formula; case; theory; remark; increase in potential energy at t = 37.4 fs [eV]; increase in potential energy at t = 40 fs [eV]; increase in potential energy at t = 77 fs [eV]; increase in potential energy at t = 136.3 fs [eV]; increase in potential energy at t = 225 fs [eV]; increase in potential energy at t = 330.9 fs [eV]
amorphous SiO2 bearing 2.1 trimethylsiloxy (OSiMe3) groups and 2.1 OH groups per nm²; one impact of a neutral 25 eV Ar atom, incident along the normal, on a line that passes 1.65 Å from H 1.5 Å above the top and 0.92 Å from O 1.2 Å below the top, slab at 0 K, depths below the host's highest atom, negative above it; r2SCAN molecular dynamics; "the total energy wasn't well conserved; one trajectory, not a mean; a learned potential made the glass"; 5.77; 6.90; 9.33; 11.63; 12.34; 11.80